Al1 Mo3 (space group Pm-3n, cubic), free-standing (100) nanofilm (thickness 0.68 nm), 5-layer slab, Al/Mo-terminated on both sides, transport along the lower-conductivity in-plane <100> direction at 300 K by PBEsol on rescaled r2SCAN geometries (remark: not checked against measurements; functionals differ widely on its moments) => ballistic conductance per width (Fermi level shifted by -0.2 eV) 6.64 G₀/nm, ballistic conductance per width (Fermi level shifted by -0.1 eV) 6.34 G₀/nm, ballistic conductance per width (Fermi level shifted by +0.1 eV) 5.79 G₀/nm, ballistic conductance per width (Fermi level shifted by +0.2 eV) 6.21 G₀/nm
Ge(100)-(2×1), with one Br on each dimer atom, etch step (*Ge)2GeBr2 + HBr(g) → (*Ge)GeBr3 + *GeH (HBr breaking the Ge-Ge back bond; once the site has reacted with 1 Br2), 1.28 nm² cell by HSE06-D3(BJ)//r2SCAN+rVV10 (remark: r2SCAN+rVV10 missed its lab check on barriers; includes the strain of a crowded layer; one ligand starts as a bridge to another atom; other bonds change too) => activation barrier (from the adsorbed state) 2.16 eV, transition-state energy (relative to the separated reactants) 1.93 eV, reverse barrier 0.37 eV